At the r2SCAN meta-GGA level, a Zn atom (neighbours O at 1.92, 1.99, 2.06 and 2.11 Å; H at 1.67 Å; nearest metal Zn at 2.82 Å; 1.67 Å from the defect) at interstitial H (charge 0; as H on metal; nearest metals Zn at 1.7 Å, Zn at 1.7 Å, Ga at 2.7 Å, Zn at 3.1 Å and In at 3.2 Å) in amorphous In-Ga-Zn-O (In:Ga:Zn = 1:1:2) (remark: a learned potential made the glass; the structure isn't a minimum in HSE06; this form is never the stable one in HSE06) shows an integrated s spin density within the atom's PAW sphere of -0.011 electrons, an atomic p spin population (PAW sphere) of 0.004 electrons and a d-orbital spin population in the atom's PAW sphere of 0.086 electrons.
According to r2SCAN meta-GGA, a Sn-for-Si substitution in α-quartz SiO2 (P3221) (net spin 0 μB at charge 0 and 1 μB at charge -1) (remark: the same atoms are lower as another defect; this method missed its lab check) has an acceptor ionization energy (0/-) of 5.22 eV and a (0/-) thermodynamic transition level below the conduction band edge of 1.39 eV.
At the DD-PBE0 on HSE06 geometries level, a pair made of a F-for-C substitution and a F interstitial defect in 4H-SiC (4H polytype, charge +1, spin 1/2, on the quasi-cubic site of C, about C1 symmetry, nucleus: F with 2 Si at 1.76 to 1.80 Å, part of the defect, 2.95 Å from the atom with the most spin) (remark: probably depends on the cell's size) shows an isotropic part of the fluorine-19 hyperfine coupling of 881 MHz, a ¹⁹F dipolar hyperfine coupling T (A∥ = A_iso + 2T) of -7.39 MHz and a local spin population from Voronoi analysis of 0.031 electrons.
At the r2SCAN+rVV10 level, an unsupported (111) nanosheet comprising 5 cationic layers of orthorhombic Pca21-HfO2 (polar axis c, at +1.5% biaxial strain, with 1 × (OH⁻ added on the positive face and H⁺ added on the negative face) per 46 Å² cell) (remark: not checked against measurements) shows a bulk in-plane stress parallel to the 7.21 Å cell axis at the film's strain (negative if compressive) of 5.54 GPa, a bulk stress σ_yy at the same strain (y in-plane and perpendicular to the 7.21 Å cell edge, tension positive) of 5.96 GPa, an absolute in-plane shear stress of the equally strained bulk along the 7.21 Å lattice vector of 0.56 GPa, a surface stress component parallel to the 7.21 Å lattice vector (positive = tensile) of 3.48 N/m, a surface stress f_⊥ (perpendicular to the 7.21 Å cell edge, positive for tension) of 2.77 N/m and a magnitude of the surface shear stress along the 7.21 Å cell edge of 0.66 N/m.
At the optB88-vdW on rev-vdW-DF2 geometries level, an ordered monolayer of the thiol C10H5F17S (R-SH → RS* + H*, R = 1H,1H,2H,2H-perfluorodecyl, H* on a surface anion) on clean (0001) facet of α-phase Al2O3 (3.41 molecules per nm², 2 per cell) (remark: not checked against measurements) shows a reaction energy per molecule relative to the uncoated surface and gas-phase molecules (negative = favorable) of -2.73 eV.
According to r2SCAN meta-GGA, interstitial Ni in tetragonal BaTiO3 (P4mm) (remark: the perfect host is probably unstable at 0 K) has a r_min(Ni–O), charge state q = +4 of 1.79 Å, a r_min(Ni–O), charge state q = +3 of 1.77 Å, a r_min(Ni–O), charge state q = +2 of 1.87 Å and a r_min(Ni–O), charge state q = +1 of 1.98 Å.
At the r2SCAN meta-GGA level, hydrogen interstitial (H_i) in a-In-Ga-Zn-O with In:Ga:Zn = 3:1:1 (charge -1, with H bonded to In at 1.80 Å, In at 2.17 Å, and 2.46 Å from the nearest O) (remark: a learned potential made the glass; this method's wavenumbers just missed their lab check) shows a highest harmonic vibrational frequency of H of 1534 1/cm and a q_Bader(H) of -0.45 e.
At the r2SCAN+rVV10 level, Rh on free-standing graphene with a quadruple vacancy formed by removing one C and its three nearest neighbours (where it lands) (remark: the spin state depends on the k-mesh) shows a Hirshfeld moment on Rh of 0.00 μB and a total spin moment of the cell of 0 μB.
According to r2SCAN+rVV10, a Ru atom (bonded to 6 C, and to 4 Mo of the surface) of intact adsorbed Ru(EtCp)2 on clean Mo(110) (coverage 0.89 per nm²) (remark: partly dissociated, with a bond stretched by over 18%) has a shortest Ru–C bond of 2.17 Å, a d_max(Ru–C) of 2.28 Å, a length of the shortest bond from ruthenium to surface molybdenum of 2.65 Å, a largest Ru(adsorbate)–Mo(surface) bond distance of 3.04 Å and a vertical position with respect to the top non-H surface atom prior to adsorption of 2.2 Å.
At the r2SCAN-D4//ωB97X-D3(BJ) level, the gas-phase dissociative ionization e⁻ + AsOBr → AsO⁺ + Br + 2 e⁻ (remark: not checked against measurements) shows a 0 K thermochemical limit for the reaction of 11.52 eV.
According to CCSD(T)//ωB97X-D3(BJ), the gas-phase dissociative ionization e⁻ + SiFBr3 → SiBr3 + F⁺ + 2 e⁻ (remark: not checked against measurements) has a 0 K thermochemical limit for the reaction of 23.78 eV.
At the RPBE//r2SCAN+rVV10 level, an inhibitor layer of isopropanol (bound by iPrOH → C3H7O* + ½ H2) on clean Ru(0001) (1.57 nm² cell) (remark: r2SCAN+rVV10 missed its lab check on layers' densities and losses) shows a reaction energy per molecule for raising the grafting density from 3.8 to 4.4 nm⁻² of 1.61 eV.